DFT results

LaRuCoB2 in I-4m2 was studied in MACE-MPA-0 (machine-learned potential), where its formation enthalpy equals -0.49 eV atom⁻¹.
Within PET-OMAD-S (machine-learned potential), ordered In0.4Ga0.6As0.2Sb0.8 in Imm2 is found to have a formation enthalpy of -0.11 eV atom⁻¹.
Ag2ZnSiS4 in Pmn21 was studied in HSE06, where its formation enthalpy equals -0.60 eV atom⁻¹.
U3PdPt2In3 in P-6 was studied in HSE06 (remark: doubtful: it includes the strain energy of another functional's geometry), where its formation enthalpy equals -0.88 eV atom⁻¹.
RuSn8 in P-62m was studied in r²SCAN+SOC, where its formation enthalpy equals 0.09 eV atom⁻¹.
Li2SiS3 in Cc was studied in PBEsol, where its formation enthalpy equals -1.08 eV atom⁻¹.
Sr4Si3GeF4 in Pm was studied in PET-MAD-S 1.6+D3(BJ) (machine-learned potential), where its formation enthalpy equals -2.35 eV atom⁻¹.
Within PBEsol, InGaTe in P3m1 is found to have a formation enthalpy of -0.15 eV atom⁻¹.
In2S5 in C2/m was studied in PET-MAD-S 1.6+D3(BJ) (machine-learned potential), where its formation enthalpy equals -0.44 eV atom⁻¹.
Within r²SCAN, Ba2SrFe2SnO9 in P-3m1 is found to have a formation enthalpy of -2.28 eV atom⁻¹.
Within HSE06, Pb2Ta15O32 in R-3 is found to have a formation enthalpy of -2.65 eV atom⁻¹.
VSnS4 in P2_1/c was studied in PET-OMat-S (machine-learned potential), where its formation enthalpy equals -0.42 eV atom⁻¹.